| Compound | Symmetry | Theory | Result |
|---|---|---|---|
| Hg₄SSe₂Te | Pmm2 | MACE-MPA-0 (machine-learned potential) | Hill shear modulus 13.64 GPa; E_Hill 36.72 GPa; ν_VRH 0.346; v_L (polycrystal) 2.804 km s⁻¹; transverse wave speed c_T in a polycrystalline solid 1.360 km s⁻¹; θ_D^el 144.0 K |
| Sr2ScWS3O3 | Cm | GGA-PBEsol | Hill shear modulus 44.96 GPa; E_Hill 117.0 GPa; ν_VRH 0.301; v_L (polycrystal) 5.503 km s⁻¹; transverse wave speed c_T in a polycrystalline solid 2.937 km s⁻¹; θ_D^el 376.5 K |
| CsNa2LaCl6 | R3 | GGA-PBEsol | Hill shear modulus 5.68 GPa; E_Hill 15.10 GPa; stiffness matrix element C11 22.92 GPa; stiffness matrix element C12 12.80 GPa; stiffness matrix element C13 10.30 GPa |
| Ti₂WIn | P4/mmm | PET-OMat-S (machine-learned potential) | Hill shear modulus 69.06 GPa; E_Hill 176.2 GPa; stiffness matrix element C11 233.8 GPa; stiffness matrix element C12 106.0 GPa; stiffness matrix element C13 87.14 GPa; stiffness matrix element C33 169.6 GPa |
| CdLaAuGa | F4̄3m | PET-OMat-S (machine-learned potential) | Hill shear modulus 13.56 GPa; E_Hill 37.87 GPa; stiffness matrix element C11 77.79 GPa; stiffness matrix element C12 51.95 GPa; stiffness matrix element C44 14.01 GPa; ν_VRH 0.396 |
| Sr₂PbSnO | P4/mmm | GGA-PBEsol | Hill shear modulus 28.58 GPa; E_Hill 72.52 GPa; ν_VRH 0.269; v_L (polycrystal) 3.672 km s⁻¹; transverse wave speed c_T in a polycrystalline solid 2.066 km s⁻¹; θ_D^el 232.1 K |
| LaAgMgIn₄ | P4/mmm | PET-OMAD-S (machine-learned potential) | Hill shear modulus 28.33 GPa; E_Hill 72.71 GPa; stiffness matrix element C11 92.14 GPa; stiffness matrix element C12 25.47 GPa; stiffness matrix element C13 41.41 GPa; stiffness matrix element C33 107.6 GPa |
| LaPdGaAl | R3m | PET-OMAD-S (machine-learned potential) | Hill shear modulus 29.53 GPa; E_Hill 79.07 GPa; stiffness matrix element C11 145.7 GPa; stiffness matrix element C12 75.19 GPa; stiffness matrix element C13 51.41 GPa; stiffness matrix element C33 105.8 GPa |
| Rb₂NaRhH₆ | P3̄m1 | GGA-PBEsol | Hill shear modulus 8.53 GPa; E_Hill 21.00 GPa; stiffness matrix element C11 29.06 GPa; stiffness matrix element C12 8.94 GPa; stiffness matrix element C13 -1.15 GPa; stiffness matrix element C33 46.18 GPa |
| CsCdP | P4/nmm | PET-OMat-S+D3(BJ) (machine-learned potential) | Hill shear modulus 16.30 GPa; E_Hill 40.09 GPa; stiffness matrix element C11 57.67 GPa; stiffness matrix element C12 13.26 GPa; stiffness matrix element C13 15.10 GPa; stiffness matrix element C33 29.79 GPa |
| Ba₃HfZrSnO₉ | P3m1 | MACE-MPA-0+D3(BJ) (machine-learned potential) | Hill shear modulus 91.01 GPa; E_Hill 227.5 GPa; stiffness matrix element C11 271.2 GPa; stiffness matrix element C12 90.06 GPa; stiffness matrix element C13 94.35 GPa; stiffness matrix element C33 264.9 GPa |
| Zr₃C₂S | P6₃/mmc | MACE-MPA-0 (machine-learned potential) | Hill shear modulus 133.2 GPa; E_Hill 326.4 GPa; stiffness matrix element C11 377.7 GPa; stiffness matrix element C12 109.0 GPa; stiffness matrix element C13 115.7 GPa; stiffness matrix element C33 347.8 GPa |
| KRhSe₂ | R3̄m | PET-OMAD-S (machine-learned potential) | Hill shear modulus 25.85 GPa; E_Hill 66.99 GPa; stiffness matrix element C11 116.0 GPa; stiffness matrix element C12 40.45 GPa; stiffness matrix element C13 38.08 GPa; stiffness matrix element C33 57.90 GPa |
| Cr₂GaC | C2/m | PET-OMat-S (machine-learned potential) | Hill shear modulus 57.75 GPa; E_Hill 154.2 GPa; ν_VRH 0.336; v_L (polycrystal) 5.855 km s⁻¹; transverse wave speed c_T in a polycrystalline solid 2.913 km s⁻¹; θ_D^el 433.3 K |
| InGa2S2Se | Cm | MACE-MPA-0+D3(BJ) (machine-learned potential) | Hill shear modulus 13.99 GPa; E_Hill 36.27 GPa; highest Γ-point phonon frequency of the simulation cell 332.4 1/cm; ν_VRH 0.296 |
| ZnCd₂Te₃ | Cmc2₁ | PET-MAD-S 1.6+D3(BJ) (machine-learned potential) | Hill shear modulus 15.17 GPa; E_Hill 40.71 GPa; highest Γ-point phonon frequency of the simulation cell 180.1 1/cm; energy relative to the composition-weighted average of ZnTe and CdTe in their P63mc forms 1.570 meV/atom; ν_VRH 0.342; v_L (polycrystal) 3.302 km s⁻¹ |
| Ta10MoW | P-1 | EAM (force field) | Hill shear modulus 75.35 GPa; E_Hill 201.3 GPa; highest Γ-point phonon frequency of the simulation cell 192.1 1/cm; energy relative to the composition-weighted average of Ta₅Mo and Ta₅W in their C2/m forms -0.164 meV/atom; ν_VRH 0.336; v_L (polycrystal) 4.301 km s⁻¹ |
| Ba₂Ir₂CuRhB₄ | C222 | PET-OMat-S (machine-learned potential) | Hill shear modulus 47.00 GPa; E_Hill 120.1 GPa; ν_VRH 0.278; v_L (polycrystal) 4.309 km s⁻¹; transverse wave speed c_T in a polycrystalline solid 2.391 km s⁻¹; θ_D^el 305.1 K |
| Cd₂HgZn₃S₆ | P3m1 | Stillinger-Weber (force field) | Hill shear modulus 34.28 GPa; E_Hill 90.23 GPa; stiffness matrix element C11 135.5 GPa; stiffness matrix element C12 57.34 GPa; stiffness matrix element C13 54.24 GPa; stiffness matrix element C33 132.4 GPa |
| Sr₃CaCu₂ | P4/mmm | SevenNet-0 (machine-learned potential) | Hill shear modulus 8.88 GPa; E_Hill 23.42 GPa; stiffness matrix element C11 41.69 GPa; stiffness matrix element C12 10.62 GPa; stiffness matrix element C13 13.82 GPa; stiffness matrix element C33 34.12 GPa |
| CaYAgS3 | C2/m | SevenNet-l3i5 (machine-learned potential) | Hill shear modulus 24.79 GPa; E_Hill 65.63 GPa; ν_VRH 0.324; v_L (polycrystal) 4.796 km s⁻¹; transverse wave speed c_T in a polycrystalline solid 2.450 km s⁻¹; θ_D^el 290.2 K |
| FrCs₂I₃Br₆ | C2/m | PET-MAD-S 1.6 (machine-learned potential) | Hill shear modulus 6.78 GPa; E_Hill 17.20 GPa; ν_VRH 0.269; v_L (polycrystal) 2.148 km s⁻¹; transverse wave speed c_T in a polycrystalline solid 1.208 km s⁻¹; θ_D^el 116.8 K |
| TaNbCu₃Al₃ | P4mm | PET-OMAD-S (machine-learned potential) | Hill shear modulus 63.70 GPa; E_Hill 165.5 GPa; stiffness matrix element C11 197.7 GPa; stiffness matrix element C12 118.3 GPa; stiffness matrix element C13 98.85 GPa; stiffness matrix element C33 206.0 GPa |
| SrTaIr | P4/nmm | PET-OMAD-S (machine-learned potential) | Hill shear modulus 31.98 GPa; E_Hill 82.41 GPa; stiffness matrix element C11 167.5 GPa; stiffness matrix element C12 75.06 GPa; stiffness matrix element C13 39.74 GPa; stiffness matrix element C33 54.48 GPa |